Simulation summary

Within r2SCAN, amorphous In73Ga27 oxide (remark: a learned potential made the glass) is found to have an ε(0) of 14.5.
amorphous Hf40Ti31Y16Si13 oxide was studied in r2SCAN (remark: a learned potential made the glass), where its ε(0) equals 18.4.